Simulation summary

According to HSE06, an Al-on-In substitution (Al_In) in In₂Ag₉Sr₃ (C2/m) (substitution level 1/4) has a near-Fermi-level density of states (DOS, window half-width ≈ 0.4 eV) of 0.371 states/eV per atom.
According to r²SCAN, TiZr₄O₅ (C2/m) has a mixing enthalpy with respect to C2/m TiO and C2/m ZrO of 24.65 meV/atom.